Calculated properties

CaSiP2 (I-42d, no. 122) by HSE06 => computed VBM–CBM gap 2.07 eV
Ni6Cd2CN (P4/mmm) by r²SCAN => computed VBM–CBM gap 0.00 eV
FeCuSeI (P3m1, no. 156) by r2SCAN+rVV10 => formation energy per atom -0.19 eV atom⁻¹
BaCo5Sb3 (Cmcm), no spin by r²SCAN => formation energy per atom 0.02 eV atom⁻¹
zinc-blende CoO (F-43m) by GGA-PBE => computed direct band gap 0.17 eV
Ba2LiB5O10 (P21/m, no. 11) by r²SCAN => D_calc 3.93 g/cc, ΔE vs. competing phases -21 meV/atom, cohesive energy E_c 6.46 eV atom⁻¹
PtCs2P2 (Cmcm, no. 63) by r²SCAN => total magnetic moment per atom 0.00 μB per atom
Pt9Rh3Ru4 (Pm-3m, no. 221) by r²SCAN => total magnetic moment per atom 0.00 μB per atom